Simulation summary

Calculations on the reaction Ni(tmeda)Cl2* + O* → Ni(CH3N(CH3)CH2CHN(CH3)CH3)Cl2* + OH* on Ni(111) (tmeda: tetramethylethylenediamine) with RPBE//rev-vdW-DF2 (remark: the barrier may be far too high, as the path may not begin at the reactant's lowest pose; only an estimate, as no saddle converged) yield an E_TS − E_IS, with the reactants adsorbed separately as the initial state of 2.37 eV.
Calculations on the reaction HfF2* + H* → HfF* + HF* on Hf/N-terminated HfN(100) with r2SCAN+rVV10//rev-vdW-DF2 (remark: the same calculation in rev-vdW-DF2 missed its lab check; freeing the products takes more than this barrier; the path's real top is probably higher; only an estimate, as no saddle converged; a reactant or product has no intact minimum) yield an E_TS − E_IS, with the reactants adsorbed separately as the initial state of 3.37 eV.